Computed values

HSE06-D3(BJ)//r2SCAN+rVV10 gives HfCl4 adsorbed on a full inhibitor layer of benzenethiol (bound by PhSH + NH2* → C6H5S* + NH3; 3.4 per nm²) on amorphous Si3N4 with 4.3 NH2 and 4.3 NH per nm² (1.16 nm² cell) (remark: not checked against measurements; one patch of a glass that a learned potential made; the slab has a lower form) a molecular adsorption energy (negative if bound) of -0.57 eV. DD-PBE0 on HSE06 geometries predicts that C on O's site next to N on O's site in α-quartz SiO2 (P3221) (charge 0, spin 1/2, about C1 symmetry) has a net spin on all the C atoms of 0.69 electrons, a net spin on all the N atoms of 0.16 electrons, a net spin on all the O atoms of 0.08 electrons and a net spin on all the Si atoms of 0.06 electrons. r2SCAN+rVV10//rev-vdW-DF2 predicts that the reaction TiF2* + H* → TiF* + HF* on Al-terminated Al3Ti(110) (remark: the same calculation in rev-vdW-DF2 missed its lab check; the saddle is only one stage's, and another may be higher; DFT didn't follow the whole path) has an activation barrier from the separately adsorbed reactants of 2.34 eV. scalar-relativistic r2SCAN gives a free pair of neutral gallium and tellurium atoms (lowest electronic state found, relative to the separated-atom limit) (remark: not checked against measurements) an interaction energy (0.8 Å apart) of 468.0 eV, an interaction energy (0.9 Å apart) of 284.5 eV, an interaction energy (1 Å apart) of 174.5 eV, an interaction energy (1.1 Å apart) of 109.1 eV, an interaction energy (1.2 Å apart) of 69.48 eV and an interaction energy (1.3 Å apart) of 44.62 eV. ωB97M-V//ωB97X-D3(BJ) gives the gas-phase dissociative ionization e⁻ + Ir(acac)(cod) → Ir(acac)⁺ + cod + 2 e⁻ (acac: acetylacetonato, cod: 1,5-cyclooctadiene) (remark: not checked against measurements) a thermochemical threshold energy at 0 K of 11.78 eV. r²SCAN predicts that Ar diffusing interstitially in 4H-SiC (path: the lowest for long-range travel within one plane, charge 0) (remark: not checked against measurements) has a migration barrier of 2.26 eV, a migration volume (positive if pressure raises the barrier) of 2.5 Å³, a slope of the migration barrier with tensile biaxial strain in the (001) plane of -99 meV/%, a slope of the migration barrier with tensile strain under uniaxial stress along [100] (minimum over orientations) of -50 meV/% and a slope of the migration barrier with tensile strain under uniaxial stress along [100] (maximum over orientations) of -20 meV/%. r²SCAN gives a Ga atom (bonded to 5 O; to 4 O without the defect; 2.84 Å from the defect) at an O vacancy (charge +2; the missing O was bonded to 1 In, 1 Ga and 1 Zn; nearest metals In at 2.2 Å, Zn at 2.2 Å, Ga at 2.8 Å, Zn at 3.1 Å and In at 3.5 Å) in underdense amorphous InGaZnO4 of density 5.24 g/cm³ (remark: such values missed their lab check; a learned potential made the glass; includes a lasting rearrangement of the glass) a quadrupole coupling C_Q of ⁷¹Ga of -20.6 MHz and a field-gradient asymmetry η of 0.34. LAK + Boltzmann transport with a constant relaxation time predicts that CsCu4Se3 (P4/mmm, No. 123) (r2SCAN-relaxed structure) (remark: the same calculation in r2SCAN missed its lab check on Hall coefficients for a constant mean free path; so anisotropic that a polycrystal's value can lie far from the mean) has an ordinary weak-field Hall coefficient at 295 K (negative if electron-like) (field along a) of 6.88 ×10⁻¹⁰ m³/C, an ordinary weak-field Hall coefficient at 295 K (negative if electron-like) (field along c) of 5.49 ×10⁻¹⁰ m³/C and an ordinary weak-field Hall coefficient at 295 K (negative if electron-like) (averaged over directions) of 6.41 ×10⁻¹⁰ m³/C. transition-state theory with Eckart tunneling on r2SCAN-D4//ωB97X-D3(BJ) gives the vapor-phase conversion of Ru(CO)3 into RuH(OH)(CO)3 via H2O oxidative addition (remark: the same calculation in ωB97M-V missed its lab check on rates; overstated, as the saddle lies below the reactants; may be far slower at low pressure) a log10 of the rate constant in cm³ molecule⁻¹ s⁻¹ (100 °C, high-pressure limit) of -10.6, a log10 of the rate constant in cm³ molecule⁻¹ s⁻¹ (200 °C, high-pressure limit) of -11.2, a log10 of the rate constant in cm³ molecule⁻¹ s⁻¹ (300 °C, high-pressure limit) of -11.5 and a log10 of the rate constant in cm³ molecule⁻¹ s⁻¹ (400 °C, high-pressure limit) of -11.8. r2SCAN-D4//ωB97X-D3(BJ) gives the gas-phase dissociative electron attachment e⁻ + Zr(OiPr)3 → Zr(OiPr)2⁻ + OiPr (remark: not checked against measurements) a thermochemical threshold energy at 0 K of 4.58 eV. ωB97M-V//ωB97X-D3(BJ) gives the gas-phase dissociative electron attachment e⁻ + ZnMe(NEt2) → ZnMe + NEt2⁻ (remark: not checked against measurements) a thermochemical threshold energy at 0 K of 2.40 eV. RPA+rSE@PBEsol//r2SCAN+rVV10 predicts that clean InP(110) with adsorbed H2S (not dissociated, surface concentration 0.68E14 cm-2) (remark: this method missed its lab check) has an adsorption energy (negative if bound) of -0.76 eV. LAK on r2SCAN geometries gives a Zn atom (bonded to 4 O; 3.01 Å from the defect) at an O vacancy holding one H (charge +1; as H on metal; the missing O was bonded to 2 In and 2 Zn; nearest metals Zn at 1.9 Å, In at 2.0 Å, In at 2.2 Å, Zn at 2.4 Å and Zn at 3.0 Å) in amorphous In-Ga-Zn oxide (In:Ga:Zn = 5:1:6) (remark: such values missed their lab check; a learned potential made the glass) a quadrupole coupling C_Q of ⁶⁷Zn of 14.9 MHz. GGA-PBEsol gives Ti_2 cluster adsorbed on Al(111) (lowest-energy isomer identified, without surface reaction) (remark: the same calculation in r2SCAN+rVV10 missed its lab check) a binding energy per atom against isolated adatoms (positive if bound) of 0.70 eV, an energy to detach one atom as an isolated adatom of 1.39 eV, an energy per atom relative to the bulk metal of 1.42 eV and a binding energy per atom against free atoms (positive if bound) of 4.41 eV. RPBE//rev-vdW-DF2 predicts that AlBr(ads) on Al3Sc(111) with Al/Sc termination (remark: the same calculation in rev-vdW-DF2 missed its lab check) has an adsorption energy (negative if bound) of -1.82 eV and a formation energy (against Al(s), HBr(g) and H2(g)) of -1.50 eV. HSE gives monoclinic ZrO2 (P21/c) alloyed with Te at 6.25% of the metal sites (unstressed, disorder represented by a single Zr30Te2O64 quasirandom cell) (remark: not checked against measurements) a mean optical permittivity of 4.60. RPBE + harmonic transition-state theory on rescaled r2SCAN geometries and vibrations gives N migration by the interstitial mechanism in NiAl (Pm-3m) (remark: not checked against measurements) a log10 of the diffusivity in m²/s (100 °C) of -11.3, a log10 of the diffusivity in m²/s (400 °C) of -9.3, a log10 of the diffusivity in m²/s (800 °C) of -8.4, an activation energy of diffusion (Arrhenius slope at 400 °C) of 0.33 eV and a log10 of the diffusion prefactor D0 in m²/s (400 °C) of -6.8. RPBE//rev-vdW-DF2 predicts that the elementary step SiH4* → SiH3* + H* on Cl-covered Mo(110) with 5.3 preadsorbed Cl atoms per nm² (supercell area of 1.12 nm²) (remark: the layer rearranges into a higher form than its reference, and a lower one may exist; the clean surface's value is doubtful) has an energy of the transition state less that on the clean surface, both relative to the gas of 1.04 eV. RPBE//rev-vdW-DF2 gives the TaSi2(10-10) surface (P6422, No. 181) (outer planes as cut: Si2/Ta/Si2/Si at depths of 0.0/0.7/1.3/2.0 Å) (remark: not checked against measurements) a surface energy (at mid-range chemical potentials) of 2.06 J/m2. rev-vdW-DF2 gives CN adlayer on the N/Ti-terminated TiN(100) surface (supercell area of 1.07 nm²) a work function (3.7 per nm²) of 5.84 eV, a mean Bader charge per adsorbate (3.7 per nm²) of -0.71 e, a work function (4.7 per nm²) of 6.18 eV, a mean Bader charge per adsorbate (4.7 per nm²) of -0.68 e, a work function (5.6 per nm²) of 6.44 eV and a mean Bader charge per adsorbate (5.6 per nm²) of -0.66 e. r2SCAN+rVV10 predicts that the 180° domain wall parallel to (11-20) in CuI (wurtzite, P6_3mc) (armchair inversion domain boundary) (remark: not checked against measurements) has a change in polarization across the wall of 53.3 μC/cm². rev-vdW-DF2 predicts that the band of the torsion of OH bonded to Sn (3 modes per cell) on hydroxylated rutile SnO2(110), with 4.7 terminal OH and 4.7 bridging OH per nm² (1.3 nm² surface cell) (remark: not checked against measurements) has an infrared intensity (per cell, field normal to the surface) of 41 km/mol. HISS gives N on O's site in amorphous In-Ga-Zn oxide (In:Ga:Zn = 1:3:2) (at an O site originally bonded to Ga at 1.82 Å, Zn at 1.99 Å, Zn at 2.00 Å, Zn at 2.02 Å) (remark: a learned potential made the glass; not checked against measurements, and a related check on crystals missed; one site in one model) a transition level below conduction band (+1/-1) of 1.62 eV and a transition level above valence band (+1/-1) of 2.08 eV. transition-state theory on r2SCAN+rVV10 gives bis(dimethylamino)dimethylsilane adsorbed on amorphous Ta2O5 with 4.7 OH per nm² (1.27 nm² cell) (remark: not checked against measurements; one patch of a glass that a learned potential made; the slab has a lower form) a Arrhenius activation energy of molecular desorption (250 °C) of 1.35 eV, a log10 of the prefactor of molecular desorption in s⁻¹ (250 °C) of 20.3, a log10 of the rate constant of molecular desorption in s⁻¹ (150 °C) of 4.2, a log10 of the rate constant of molecular desorption in s⁻¹ (250 °C) of 7.3, a log10 of the rate constant of molecular desorption in s⁻¹ (350 °C) of 9.4 and a log10 of the rate constant of molecular desorption in s⁻¹ (450 °C) of 10.8. r2SCAN+rVV10 gives the reaction Hf(MeCp)2Me(OMe) → Hf(MeCp)2(OMe)* + Me* (Hf(MeCp)2Me(OMe) = methoxo(methyl)bis(methylcyclopentadienyl)hafnium) at a full inhibitor layer of butanal (bound by butanal → C4H7O* + ½ H2; 3.8 per nm²) on clean ruthenium (0001) surface (surface cell area 1.57 nm²) (remark: not checked against measurements) a transition-state energy (relative to the separated reactants) of 0.78 eV, an activation barrier (from the adsorbed state) of 1.63 eV and a shift of the transition-state energy by the inhibitor (inhibited less uninhibited surface, each at its best site) of 2.49 eV. GGA-PBEsol gives β-NbPd3 (Pmmn) (r2SCAN structure, axes c < a < b) a ballistic conductance per area (across the (001) plane) of 0.260 ×10¹⁵ S/m², a ballistic conductance per area (across the (100) plane) of 0.595 ×10¹⁵ S/m², a ballistic conductance per area (across the (010) plane) of 0.203 ×10¹⁵ S/m², a ballistic conductance per area (across the (110) plane) of 0.554 ×10¹⁵ S/m², a ballistic conductance per area (across the (101) plane) of 0.437 ×10¹⁵ S/m² and a ballistic conductance per area (across the (011) plane) of 0.259 ×10¹⁵ S/m². RPBE ΔSCF on r2SCAN+rVV10 geometries predicts that a C atom (bonded to 3 H and C; one of 6 alike) of gaseous triisobutylaluminium (Al(iBu)3) (single molecule in vacuum) (remark: its lab check passed, but lacked some of these elements) has a core-level C 1s binding energy (from the vacuum level, calibrated to one measured line) of 290.08 eV and a core-level C 1s binding-energy shift (relative to C bonded to 4 H in gaseous CH4) of -0.76 eV. As measured, CdS (P63mc) has a defect level below the conduction band of 0.03 eV (for Cl, donor, S site) and a defect level below the conduction band of 32.7 meV, or 0.0327 eV (for Cl, donor, S site). HSE06 + a hydrogenic model with r2SCAN's band mass predicts that Cl(S) in wurtzite CdS (remark: this method missed its lab check) has a transition level above valence band (+1/0) of 2.20 eV and a transition level below conduction band (+1/0) of 0.03 eV. r2SCAN+rVV10 predicts that the reaction [C4H7O]* + Hf(NEtMe)4 → NEtMe* + [C4H7O]Hf(NEtMe)3* (Hf(NEtMe)4 = tetrakis(ethylmethylamido)hafnium) at a full inhibitor layer of butanal (bound by butanal → C4H7O* + ½ H2; 4.0 per nm²) on clean tungsten (110) surface (surface cell area 1.48 nm²) (remark: not checked against measurements; the top may be a constrained point on the way into the layer) has a transition-state energy (relative to the separated reactants) of 3.15 eV. r²SCAN gives interstitial B paired with Mo substituting for Cu in Cu (Fm-3m, No. 225) (108-site supercell, pair separation 2.01 Å, 4 common host neighbors, B coordinated by 5 Cu) a shortest B-Cu distance of 1.92 Å. PBE0-D3(BJ)//ωB97X-D3(BJ) gives the gas-phase dissociative ionization e⁻ + YHEt2 → YEt2 + H⁺ + 2 e⁻ (remark: not checked against measurements) a thermochemical threshold energy at 0 K of 16.61 eV. GGA-PBEsol predicts that monoclinic Hf0.5Zr0.5O2 (P21/c) alloyed with Si at 9.38% of the metal sites (unstressed, disorder represented by a single Zr15Hf14Si3O64 quasirandom cell) (remark: not checked against measurements; the monoclinic phase is strongly distorted) has an energy relative to the polar Pca21 phase of -53.0 meV per formula unit.